DFT results

crystal & symmetry & theory & remark & heat of formation [eV atom⁻¹] & expt. \\
\hline
ZrIr$_4$Ga & F$\bar{4}$3m & PBE & doubtful: it includes the strain energy of another functional's geometry & -0.24 & - \\
Cd$_6$SSe$_5$ & C2/m & PBE & - & -0.47 & - \\
YPdSn & F$\bar{4}$3m & LDA & - & -0.92 & - \\
TiNbO4 & Pmn21 & r2SCAN & - & -3.04 & - \\
Cs$_3$Mg$_2$MnF$_9$ & P6$_3$/mmc & PBE+U & - & -3.34 & - \\
BaPtPb & P$\bar{6}$m2 & PBE & - & -0.60 & - \\
ordered In$_{0.5}$Ga$_{0.5}$O & R3m & rev-vdW-DF2 & - & -1.43 & - \\
Pb5Si3C4 & Pm & PET-OMat-S (machine-learned potential) & - & 0.83 & - \\
Pb$_2$NbSnO$_6$ & Pmm2 & PBE & - & -1.68 & - \\
Cr2ZrTiN4 & Pmm2 & rSCAN & doubtful: it includes the strain energy of another functional's geometry & -1.34 & - \\
rutile VO$_2$ & P4$_2$/mnm & PBE & - & -2.29 & formation enthalpy -713 kJ/mol, or -2.46 eV/atom (tetragonal) \\
Co$_3$Ni$_4$Ag & P2/m & SevenNet-0 (machine-learned potential) & - & 0.20 & - \\